Computed values

Compound & Symmetry & Case & Functional & Remark & Substitution energy [eV] \\
\hline
TaReS4 & P-1 & Br substituting for S (site 3 of 4), 1 in 24 & r²SCAN & doubtful: it includes the strain energy of another functional's geometry & 0.1 \\